Simulation summary

crystal  space group  system  theory  remark  result
homogeneous gas reaction in which MoO2Br2 and GeH4 swap ligands to yield MoH(O)2Br and GeH3Br  -  -  transition-state theory with Eckart tunneling on ωB97M-V//ωB97X-D3(BJ)  not checked against measurements  common logarithm of the high-pressure limiting rate coefficient in cm³ molecule⁻¹ s⁻¹ at 100 °C -30.6; common logarithm of the high-pressure limiting rate coefficient in cm³ molecule⁻¹ s⁻¹ at 200 °C -26.9; common logarithm of the high-pressure limiting rate coefficient in cm³ molecule⁻¹ s⁻¹ at 300 °C -24.5; common logarithm of the high-pressure limiting rate coefficient in cm³ molecule⁻¹ s⁻¹ at 400 °C -22.8
amorphous SiO2 with 4.1 F per nm²  -  ligand transfer F* + Si(CH3)3(NMe2) → NMe2* + SiF(CH3)3, which hands NMe2 to a top Si atom (originally bonded to 3 O and 1 F), 1.45 nm² cell  RPBE//r2SCAN+rVV10  r2SCAN+rVV10 missed its lab check on barriers; a higher saddle may lie on the way; one patch of a glass that a learned potential made; the surface is metastable, as it has a lower form  barrier height measured from the adsorbed state 1.32 eV; energy of the TS referenced to the separated reactants 1.85 eV; energy barrier of the back reaction from the adsorbed products 1.32 eV; maximum energy climb along the path through desorption, from any state to a later one 1.85 eV
hydroxylated monoclinic HfO2(-111), with 2.3 terminal OH, 2.3 bridging OH and 2.3 H2O per nm²  -  recoil ejection of OH from the surface, 8.088 eV center-of-mass recoil of OH along the outward normal, with its O atom 0.56 Å below the highest atom and 1 O-Hf bond to the substrate, cell area 1.31 nm², T = 0 K, one trajectory  r2SCAN molecular dynamics  the fragment may still share charge with the slab where its flight was stopped  height gain of the OH after 5.74 fs 0.54 angstrom; height gain of the OH after 11.95 fs 1.07 angstrom; height gain of the OH after 17.64 fs 1.51 angstrom; height gain of the OH after 25 fs 2.04 angstrom; height gain of the OH after 32.88 fs 2.56 angstrom; height gain of the OH after 41.33 fs 3.07 angstrom
InGaZnO4 in the amorphous state  -  Zn atom (bonded to 4 O; to 5 O without the defect; 3.74 Å from the defect) at an O vacancy with one H 4.2 Å away (charge -1; as H on metal; the missing O was bonded to 2 In, 1 Ga and 1 Zn; the metals nearest to the vacant site are In at 1.6 Å, In at 2.0 Å, Zn at 2.2 Å, Ga at 3.3 Å and Ga at 3.4 Å)  LAK on r2SCAN geometries  such values missed their lab check; a learned potential made the glass; metals trap two of the electrons, and in HSE06 such forms are almost never as stable as charge +1; the sign means little, as η is near 1  ⁶⁷Zn quadrupole coupling C_Q (eQV_zz/h) 18.4 MHz
α-aluminium oxide  -  pair made of substitutional calcium on the aluminum site and substitutional magnesium on the aluminum site (CaAl–MgAl), charge -1, spin 1/2, about C1 symmetry, nucleus: O with 2 Al at 1.85 to 1.92 Å, 1 Mg at 1.99 Å and 1 Ca at 2.12 Å, with the most spin  PBEsol on HSE06 geometries  -  Fermi contact hyperfine coupling a_iso of ¹⁷O -47.2 MHz; anisotropic ¹⁷O hyperfine coupling constant b (A∥ = a + 2b) -67.2 MHz; nuclear quadrupole coupling constant of ¹⁷O -6.41 MHz; atomic spin population (Voronoi partitioning) 0.420 electrons
clean Cu(100) single-crystal surface  -  ordered monolayer of the alcohol C8H18O (R-OH → RO* + ½ H2, R = octyl), grafting density 4.51 molecules/nm², 2 per simulation cell  rev-vdW-DF2  this kind of calculation missed its lab check; such changes were mostly too negative  coating-induced work function change -1.53 eV
interstitial Cl in amorphous In-Ga-Zn oxide (In:Ga:Zn = 1:1:4)  -  mean over sites  HSE06 (relaxed in HSE06) + transition-state theory with r2SCAN prefactors  a learned potential made the glass; not checked against measurements; a lower hop is often missed; one hop doesn't show how mobile it is  log10 of the lowest-barrier hop rate per second, charge -1, Cl moving to another site, at 100 °C -8.7; log10 of the lowest-barrier hop rate per second, charge -1, Cl moving to another site, at 250 °C -2.8; log10 of the lowest-barrier hop rate per second, charge -1, Cl moving to another site, at 400 °C 0.6
reaction HI* → H* + I* on Rh(111) precovered with 1.3 hfac per nm²  -  1.57 nm² cell, hfac: hexafluoroacetylacetonate  rev-vdW-DF2  this method missed its lab check on clean surfaces' barriers; any barrier to entering the layer is left out; the saddle is mainly another motion than the bond's breaking  transition-state level on the energy profile, with the gas-phase reactant as zero -0.96 eV
amorphous In-Ga-Zn oxide (In:Ga:Zn = 3:2:1)  -  O atom (bonded to 2 In and 2 Ga; 3.87 Å from the defect) at an O vacancy with one H 2.0 Å away (charge -1; as H on metal; the missing O was bonded to 3 In and 1 Ga; the metals nearest to the vacant site are Ga at 1.8 Å, In at 1.8 Å, In at 2.2 Å, In at 2.4 Å and Ga at 3.8 Å)  r2SCAN meta-GGA  not checked against measurements; a learned potential made the glass; it may ionize in a larger cell; metals trap two of the electrons, and in HSE06 such forms are almost never as stable as charge +1; without the cell's charged background, about 0.2 eV higher per unit of positive charge; with the core hole its sign may differ  initial-state O 1s binding energy relative to the average for oxygen in the defect-free film 0.32 eV; change in the atom's initial-state O 1s binding energy on introducing the defect -0.11 eV
NbCl5/CoSi2(111) adsorption system, bare substrate with Si-Co-Si trilayer termination  -  coverage 0.91 per nm², reacted: split into NbCl3 (on Co and Si) and 2 × Cl (on Si), 2 Nb-Cl bonds opened  vdW-DF2  not checked against measurements; other products may be lower  adsorption energy with surface reaction, referenced to the gas-phase molecule (exothermic negative) -1.17 eV
SiO2 on fully strained Si0.75Ge0.25(110) (a_∥ = a_Si)  -  Si dangling bond (backed by three Si, a centre of the Pb family) near the interface, 0.9 Å into the Si0.75Ge0.25 from interface 1, total charge 0, reaction: Si-H → bare Si + H in a nearby bond  HSE06 + transition-state theory with a kT/h prefactor  one path at one site in one model; this method missed its lab check  log10 of the ZPE-corrected forward rate constant in s⁻¹ at 125 °C -20.2; log10 of the ZPE-corrected forward rate constant in s⁻¹ at 400 °C -6.4; common logarithm of the zero-point-corrected back-reaction rate in s⁻¹ at 125 °C 3.3; common logarithm of the zero-point-corrected back-reaction rate in s⁻¹ at 400 °C 7.4
aqueous cleavage of the B-O bond of B(OH)F-OSi(OH)3 (a cluster model of borosilicate glass) by HF with H3PO4  -  microsolvated by 3 additional H2O, c(preassociated etchant) = 1 mol/L, associative path  B3LYP-D4/C-PCM  this method missed its lab check; rough, as its top isn't a saddle  rise in G at 25 °C evaluated between the same two points as the ωB97M-V barrier 46.9 kJ mol⁻¹
the product complex of the gas-phase protolysis Ti(N(CH3)2)3Cp + HCOOH → Ti(N(CH3)2)2(HCOO)Cp + HN(CH3)2  -  singlet  ωB97X-D3(BJ)  -  r(Ti–N) of the scissile bond 4.48 angstrom; Mayer bond order of the Ti–N bond broken in the reaction 0.02; r(H–O) of the scissile bond 2.09 angstrom; Mayer bond order of the H–O bond broken in the reaction 0.03; Ti-O internuclear distance for the bond formed in going from reactants to products 1.95 angstrom; Ti-O MBO (bond formed on reaction) 0.74
amorphous 1:3:6 indium-gallium-zinc oxide  -  Zn atom (bonded to 5 O at 1.93 to 2.45 Å), defect-free quenched configuration #8  r2SCAN with semicore states  such values missed their lab check; a learned potential made the glass  ⁶⁷Zn quadrupole coupling C_Q (eQV_zz/h) 23.3 MHz
the reaction Pt(acac)2(g) + 6 HCOOH(g) → Pt(s) + 16 CO(g) + 13 H2(g)  -  acac: acetylacetonate  optB88-vdW//rev-vdW-DF2  this method missed its lab check, putting depositions too far uphill  electronic reaction energy ΔE_r 18.76 eV; Gibbs reaction energy at 200 °C, all gases at 1 bar each 0.56 eV; Gibbs reaction energy at 300 °C, all gases at 1 bar each -2.51 eV; Gibbs reaction energy at 400 °C, all gases at 1 bar each -5.58 eV
CdMg3Te4  P-43m, cubic  platinum interstitial defect (Pt_i), ordered alloy  HSE06 hybrid DFT  a lower state may be missing; spin-orbit coupling matters here, and is left out; less sure for a partly filled d or f shell; the host's gap may be too narrow; this method missed its lab check  (+1/0) CTL above the VBM 0.64 eV; (+1/0) CTL below the CBM 2.11 eV
Al-Sb bond breaking by HF(aq) in AlSb modeled as an AlCl2(H2O)-SbH2 cluster  -  1 M etchant, 3 more waters treated explicitly, bond from the metal to the incoming group forms first  LC-ωPBE-D3(BJ)/SMD//B3LYP-D4  this method missed its lab check; the metal has fewer neighbors than in many solids, so may react far more easily than its film; the metal may hold too few waters; ωB97M-V's barriers on metals are below measured ones  Gibbs energy of activation at 25 °C taken as the largest increase from the reactants or any preceding minimum 40.6 kJ mol⁻¹; log10 of the per-bond transition state theory rate in s⁻¹ at 25 °C in 1 M etchant 5.7
reaction Ir(MeCp)(cod)* → Ir(cod)* + (MeCp)* on Ir(111) precovered with 5.6 CO per nm²  -  1.61 nm² cell, cod: 1,5-cyclooctadiene  optB88-vdW//rev-vdW-DF2  the same calculation in rev-vdW-DF2 missed its lab check on clean surfaces' barriers; DFT didn't follow the whole path; the clean surface's value is doubtful  difference in gas-referenced transition-state energy between the covered and clean surfaces (covered − clean) 0.38 eV
a-InGaO (In:Ga = 2:1)  -  In atom (bonded to 5 O; to 6 O without the defect; 2.13 Å from the defect) at an O vacancy (charge 0; the missing O was bonded to 3 In and 1 Ga; nearest metals In at 2.0 Å, In at 2.1 Å, In at 2.1 Å, Ga at 2.3 Å and Ga at 4.0 Å)  r2SCAN meta-GGA  not checked against measurements; a learned potential made the glass; it may ionize in a larger cell; with the core hole its sign may differ  initial-state In 1s binding energy relative to the average for indium in the defect-free film 0.09 eV; change in the atom's initial-state In 1s binding energy on introducing the defect 0.39 eV
one oxygen atom introduced into the amorphous Zr41Si11N48 structure  -  one supercell, rate-limiting saddle of the lowest-barrier percolating path, Zr at 2.04 and 2.06 Å and Si at 2.36 Å nearby, without ZPE  RPBE on rescaled r2SCAN geometries  not checked against measurements; for H in metallic glasses such barriers are mostly above the measured ones; a learned potential made the glass  activation energy for permeation per atom relative to triplet O2 gas -2.00 eV
β-Si3N4  P63/m  B on Si's site next to Mg on Si's site, charge 0, spin 1/2, about C1 symmetry, nucleus: Si with 4 N at 1.70 to 1.85 Å, 1.85 Å from the atom with the most spin  r2SCAN on HSE06 geometries  -  atomic spin population (Voronoi partitioning) -0.005 electrons
TiAl3  I4/mmm  P trapped at a vacancy of Ti, P next to 3 Ti and 9 Al, one Al atom moved from its own site to a site of Ti  r2SCAN meta-GGA  -  QTAIM atomic charge q(P) -1.69 e; phosphorus atomic volume V from Bader partitioning 21.5 Å³
rutile stannic oxide  -  pair made of substitutional nitrogen on the oxygen site and substitutional antimony on the tin site (NO–SbSn), minimum-energy configuration at every charge state  DD-r2SCAN  not checked against measurements  P_min (q = 0), lowest principal value of the elastic dipole tensor P_ij (P > 0 for expansion) -1.2 eV; middle principal value of the elastic dipole tensor P_ij at q = 0 (positive = expands the crystal) -1.2 eV; elastic dipole tensor, max. principal value (q = 0, > 0 for expansion) 0.0 eV
Sc(Me-amd)Cp2 adsorbed on Al/Sc-terminated Al3Sc(111) precovered with 6.9 H per nm²  -  2.03 nm² cell, Me-amd: N,N'-dimethylacetamidinate  rev-vdW-DF2  this method missed its lab check on clean surfaces; the search may have missed a lower arrangement of the layer  adsorption energy E_ads (negative = bound) -0.92 eV; change in adsorption energy relative to the clean surface (positive = weaker binding) 0.33 eV